DFT results

largely disordered AlPd on top of a-HfO2, with 7 O/nm² at the interface by r²SCAN with HSE06 band edges (remark: a learned potential made the glass; doubtful) => p-type barrier height 3.803 eV
R-3c Al2O3(0001) on P-3m1 Mg3Sb2(10-11) by r²SCAN+rVV10 => work of separation 1.75 J m⁻², closest atomic contact across the interface 2.00 angstrom, interface dipole (ID) 0.49 eV
ScSe on GaAs(001) by r²SCAN => interfacial energy 0.26 J m⁻²
Fd-3m Ti2C(100) on R32 Ni3Se2(10-11) by r²SCAN+rVV10 => work of separation 2.55 J m⁻², closest atomic contact across the interface 1.95 angstrom, CPD -0.63 eV